Computed values

BaCu$_4$S$_4$ in I4/m; DFT-r2SCAN; ρ$_{calc}$: 5.09 g/cc; decomposition energy (negative if stable): 14 meV per atom; E$_{coh}$: 4.03 eV/atom; density of states at the Fermi level: 0.53 per eV per atom
Fe$_2$Ga$_3$ in P$\bar{3}$m1; DFT-r2SCAN; ρ$_{calc}$: 7.24 g/cc; decomposition energy (negative if stable): 9 meV per atom; E$_{coh}$: 3.67 eV/atom; density of states at the Fermi level: 0.30 per eV per atom
In2Ga4O9 in P-3c1; DFT-r2SCAN; ρ$_{calc}$: 6.80 g/cc; decomposition energy (negative if stable): 51 meV per atom; E$_{coh}$: 4.74 eV/atom
Pb3TiO6 in Cmc21; r2SCAN+rVV10; ρ$_{calc}$: 8.36 g/cc; decomposition energy (negative if stable): 113 meV per atom; E$_{coh}$: 4.90 eV/atom
LiIr3 in Imm2; DFT-r2SCAN; ρ$_{calc}$: 17.82 g/cc; decomposition energy (negative if stable): -43 meV per atom; E$_{coh}$: 5.94 eV/atom; density of states at the Fermi level: 0.66 per eV per atom
Fe$_5$Ir in Cmmm; DFT-r2SCAN; ρ$_{calc}$: 10.55 g/cc; decomposition energy (negative if stable): 2 meV per atom; E$_{coh}$: 5.19 eV/atom; density of states at the Fermi level: 0.47 per eV per atom
Fe$_2$Ir in I4/mmm; DFT-r2SCAN; ρ$_{calc}$: 12.97 g/cc; decomposition energy (negative if stable): 10 meV per atom; E$_{coh}$: 5.65 eV/atom; density of states at the Fermi level: 0.50 per eV per atom
BaPd2Sn in Pmmn; r2SCAN+rVV10; ρ$_{calc}$: 7.66 g/cc; decomposition energy (negative if stable): -17 meV per atom; E$_{coh}$: 4.40 eV/atom; density of states at the Fermi level: 0.64 per eV per atom
MnCoP$_2$ in Pmc2$_1$; DFT-r2SCAN; ρ$_{calc}$: 6.25 g/cc; decomposition energy (negative if stable): 55 meV per atom; E$_{coh}$: 4.21 eV/atom; density of states at the Fermi level: 0.41 per eV per atom
Fe in Im$\bar{3}$m, no spin; DFT-r2SCAN; ρ$_{calc}$: 9.16 g/cc; E$_{coh}$: 3.61 eV/atom; density of states at the Fermi level: 2.641 per eV per atom [measured: Fe (Im-3m): cohesive energy 418 kJ/mol, or 4.33 eV per atom (heat of atomization); Fe (α (bcc), Im-3m): density 7.86 g/cm³]
Hf3Al3C5 in P63/mmc; DFT-r2SCAN; ρ$_{calc}$: 8.60 g/cc; decomposition energy (negative if stable): -4 meV per atom; E$_{coh}$: 6.89 eV/atom; density of states at the Fermi level: 0.07 per eV per atom
ZrNi$_2$ZnAl$_4$ in I4/mmm; DFT-r2SCAN; ρ$_{calc}$: 5.50 g/cc; decomposition energy (negative if stable): 35 meV per atom; density of states at the Fermi level: 0.40 per eV per atom
Ca(OH)Cl in P6$_3$mc; r2SCAN+rVV10; ρ$_{calc}$: 2.46 g/cc; decomposition energy (negative if stable): -65 meV per atom; E$_{coh}$: 4.58 eV/atom
TlPaO$_3$ in Pm$\bar{3}$m; DFT-r2SCAN; ρ$_{calc}$: 9.57 g/cc; decomposition energy (negative if stable): -44 meV per atom; E$_{coh}$: 6.34 eV/atom
Tc2FeAl3 in Pmmm; revTPSS; ρ$_{calc}$: 6.84 g/cc; density of states at the Fermi level: 0.81 per eV per atom
CaMnTi$_8$(PO$_4$)$_{12}$ in R$\bar{3}$; r2SCAN+U; ρ$_{calc}$: 2.99 g/cc; decomposition energy (negative if stable): 0 meV per atom